copper in Fm$\bar{3}$m, (111) cleavage with B occupying interstitial sites on the fracture plane, 4.52 B atoms/nm² (1 per 4 primitive surface cells), charge-neutral supercell, cleaved between atomic layers 2.06 Å apart by r²SCAN+rVV10 on r²SCAN geometries (remark: not checked against measurements; a lower form of the guests in the crystal wasn't tried) => change in relaxed ideal work of fracture per B atom (energy at the new surface minus that in the bulk, negative if embrittling) -0.33 eV, relative change in relaxed W$_{sep}$ vs. the pure crystal -6.3 %